DFT results

low-density amorphous InGaZnO4 (5.24 g/cm³), O atom (bonded to 1 In, 1 Ga and 1 Zn at 1.83 to 2.16 Å), defect-free, quenched sample 6 | r2SCAN (remark: such values missed their lab check; a learned potential made the glass) | quadrupole coupling C_Q of ¹⁷O: 5.05 MHz | field-gradient asymmetry η: 0.46